DFT results

Within r²SCAN, Al substituting for Sc at the asymmetric 35.4° grain boundary (1 -4 1)/(-11 -4 5) (Σ27) in L12 Al3Sc (lowest arrangement found, 3.76 antisite atoms per nm²) (remark: not checked against measurements) is found to have a segregation energy from a substitutional site in bulk Al3Sc (negative if bound) (mean per antisite atom) of -1.20 eV.